DFT results

At the r²SCAN+rVV10 level, a free-standing (001) film of 6 cation layers cut from β (C2/m) Ga2O3 (indexed on a 12.2 × 3.0 × 5.8 Å cell, 2×1 cell, with 2 H2O taken up on each face per 37 Å² cell) (remark: not checked against measurements) shows a ⟨M–OH⟩ bond length for surface OH shared by 2 metal centers of 1.93 Å and an average Bader charge of surface OH bonded to 2 cations of -0.65 e.
At the ωB97X-D3(BJ) level, gaseous CrO2H(OiPr)⁻ (doublet, anion of: hydrido(isopropoxo)dioxochromium) shows a net atomic charge of chromium in the Hirshfeld scheme of 0.52 e, a Hirshfeld charge on each terminal O atom bonded to the central Cr of -0.47 e, a partial charge (Hirshfeld) of the lone H on central Cr of -0.16 e, a Hirshfeld charge of the isopropoxy group of -0.41 e, a Hirshfeld spin density on Cr of 0.99 and a Hirshfeld spin population on each terminal O atom bonded to the central Cr of -0.03.
At the HSE06-D3(BJ)//r²SCAN+rVV10 level, the etch reaction CuCl2(s) + 2 CO(g) → CuCl2(CO)2(g) of bulk crystalline CuCl₂ (C2/m) (remark: only r2SCAN+rVV10 has a lab check's verdict) shows an energy change of the overall reaction per etched atom of 1.14 eV.
At the r²SCAN ΔSCF on r²SCAN+rVV10 geometries level, a surface O atom (bonded to H and Hf, and to Hf of the adsorbate; 0.9 Å below the adsorbate-free surface's top heavy atom) beside the adsorbed product of the step O-HfCl3* + H2O → O-HfCl2(OH)* + HCl (earlier: HfCl4 binds at O-H and loses Cl as HCl) on a-HfO₂ with OH coverage of 6.7 nm⁻² (at a coverage of 0.84/nm²) (remark: its lab check passed, but had no case like this; one small patch, and a learned potential made the glass; the product may have lower forms) shows a BE(O 1s) relative to E_vac of the surface prior to adsorption (single-line experimental calibration) of 536.62 eV, an O 1s chemical shift referenced to the substrate's own O 1s line of 2.27 eV, an initial-state contribution to the O 1s core-level shift relative to the substrate peak of 1.05 eV and an O 1s XPS shift due to final-state effects, measured from the substrate's own peak of 1.22 eV.